Calculated properties

DFT (r2SCAN) predicts that fluorite-type PtAl₂ (space group Fm-3m, no. 225) (remark: doubtful) has a density of electronic states g(E) within roughly 0.4 eV on either side of the Fermi level of 0.328 states/eV per atom.

OFR2 gives Be₄Te₃O (space group P-43m, no. 215) (remark: doubtful: the gap is so narrow that the bands may be crossed or inverted) a theoretical minimum vertical band gap of 0.028 eV.

DFT-LDA gives CdZn₃TeSSe₂ (space group Amm2, no. 38) a V/N of 23.6 A^3/atom.

BEEF-vdW gives Ti₃Si₄C₇ (space group R3m, no. 160) (remark: doubtful) a CBM effective mass of 0.83 m0.

DFT (PBEsol) gives strontium lanthanum tin oxide (SrLa₂SnO₆) (space group R3, no. 146) a static relative permittivity of 18.0.

SevenNet-l3i5 (machine-learned potential) predicts that yttrium lutetium tantalum oxide (YLu₂TaO₇) (space group Cmcm, no. 63) has a bulk elastic modulus of 167 GPa.

SOGGA predicts that Zn₂HgSe₂Te (space group Cm, no. 8) has a lowest optical phonon frequency at Γ (imaginary shown as negative) of 18.91 cm^-1.

DD-r2SCANH gives strontium mercury iodide (Sr₂HgI₄) (space group R-3m, no. 166) a theoretical minimum vertical band gap of 5.228 eV.

DFT (r2SCAN) gives silver strontium iodide (Ag₂SrI₄) (space group C2/m, no. 12) a density of 4.780 g/cm^3, an average nearest-neighbour interatomic distance of 2.892 Å, a lattice constant a of 15.09 Å, a unit-cell edge length b of 4.841 Å, a lattice constant c of 7.906 Å and a conventional-cell β of 102.6 °.

SCAN+rVV10 gives radium sulfide (RaS) (space group Fm-3m, no. 225) a V/N of 35.5 A^3/atom.

r2SCAN+rVV10 predicts that palladium silver arsenide (Pd₂AgAs) (space group Fm-3m, no. 225) (using the Pd₂AgSb cell parameters) has a density of electronic states g(E) within roughly 0.2 eV on either side of the Fermi level of 0.423 states/eV per atom and a ⟨v_F⟩ of 6.533 10⁵ m/s.

DFT (r2SCAN) gives AgGa2SbSe2 (space group I-4m2) a density of 5.518 g/cm^3, an average nearest-neighbour interatomic distance of 2.539 Å, a lattice constant a of 4.154 Å, a lattice constant c of 18.38 Å and an avg. NN distance at the Sb site (4 neighbors) of 2.606 Å.